Simulation summary

Crystal; Space group; System; Functional; Result
AlBNP; Cm; -; PW91; density of states within about 0.2 eV of the Fermi level 0.130 states/eV per atom
ZrHf₃CN₃; R3m; +1% uniaxial strain along [0001], other dimensions held; PBEsol; density of states within about 0.2 eV of the Fermi level 0.292 states/eV per atom
NiPtFe₂; P2/m; +1.5% biaxial strain in the (001) plane; RPBE; "density of states within about 0.2 eV of the Fermi level 0.966 states/eV per atom; mean Fermi velocity 2.978 10⁵ m/s; spin polarisation near the Fermi level -65.43 %; largest spin moment on one atom 2.903 μB"
Ni₆CoMn; C2/m; -; PBEsol; "density of states within about 0.2 eV of the Fermi level 1.327 states/eV per atom; spin polarisation near the Fermi level -63.13 %; largest spin moment on one atom 3.104 μB"